r2SCAN+rVV10 gives an N dangling bond (backed by two Si) near the interface of Si3N4 on the polar faces of Al0.25Ga0.75N (1.8 Å into the amorphous Si3N4 from interface 2, the N face, (000-1), of Al0.25Ga0.75N against Si3N4, total charge 0, reaction: N• + H2 → N-H + H) (remark: one path at one site in one model; not checked against measurements) an E(separated products) − E(separated reactants) of -0.04 eV.

LC-ωPBE gives a Ga dangling bond (backed by three N) near the interface of SiO2 on the polar faces of GaN (0.7 Å into the GaN from interface 1, the Ga face, (0001), of GaN against SiO2, total charge 0, reaction: Ga• + HCl → Ga-Cl + H) (remark: one path at one site in one model; an end point may not be fully relaxed; not checked against measurements) an E(separated products) − E(separated reactants) of 0.74 eV.

LC-ωPBE gives a Ga dangling bond (backed by two As and one O) near the interface of Al2O3 on Ga-terminated GaAs(001) (0.8 Å into the GaAs from interface 1, the upper cation-terminated (001) face of GaAs against Al2O3, total charge 0, reaction: Ga• + H2 → Ga-H + H) (remark: one path at one site in one model; not checked against measurements) an E(separated products) − E(separated reactants) of 1.19 eV.

HISS gives an As dangling-bond centre with one As, one Ga and one In neighbour near the interface of Al₂O₃ and As-terminated In₀.₅Ga₀.₅As(001) (1.4 Å into the In0.5Ga0.5As from interface 2, the lower As-terminated (001) face of In0.5Ga0.5As against Al2O3, total charge 0, reaction: As-H + HCl → As-Cl + H2) (remark: one path at one site in one model; not checked against measurements) an E(separated products) − E(separated reactants) of 0.46 eV.

r2SCAN+rVV10 predicts that a Si dangling bond (backed by three Si, a centre of the Pb family) near the interface of HfO₂ over a SiO₂ interfacial layer on Si(110) (0.6 Å into the Si from interface 4, the lower (110) face of Si against SiO2, total charge 0, reaction: Si• + H2 → Si-H + H) (remark: one path at one site in one model; the same calculation in HSE06 missed its lab check) has an E(separated products) − E(separated reactants) of 1.22 eV.

HISS gives DB_Si (Ge2Si back-bond configuration) near the Si₀.₇₅Ge₀.₂₅(001)/SiO₂/HfO₂ interface (Si₀.₇₅Ge₀.₂₅ at the in-plane lattice constant of Si) (0.6 Å into the Si0.75Ge0.25 from interface 4, the lower (001) face of Si0.75Ge0.25 against SiO2, total charge 0, reaction: Si• + HF → Si-F + H) (remark: one path at one site in one model; not checked against measurements) an E(separated products) − E(separated reactants) of 0.46 eV.

RPBE gives Si dangling-bond defect of the N_2O≡Si type near the interface of Si₄O₅N₂ on Si(001) (1.9 Å into the amorphous Si4O5N2 from interface 1, total charge 0, reaction: Si• + HF → Si-F + H) (remark: one path at one site in one model; the bonds that change differ from those named; may include a change elsewhere in the stack; not checked against measurements) an E(separated products) − E(separated reactants) of -0.32 eV.

HISS predicts that a three-coordinated Si dangling-bond site (all three neighbours O) near the interface of SiO₂ on a Si(001) substrate, interface model 4 (3.3 Å into the amorphous SiO2 from interface 1, total charge 0, reaction: Si• + HF → Si-F + H) (remark: one path at one site in one model; not checked against measurements) has an E(separated products) − E(separated reactants) of -1.12 eV.

RPBE gives a near-interface Ge dangling bond with three Ge back-bonds at GeO₂/Ge(001) (1.5 Å into the Ge from interface 2, total charge 0, reaction: Ge• + HF → Ge-F + H) (remark: one path at one site in one model; not checked against measurements) an E(separated products) − E(separated reactants) of 1.71 eV.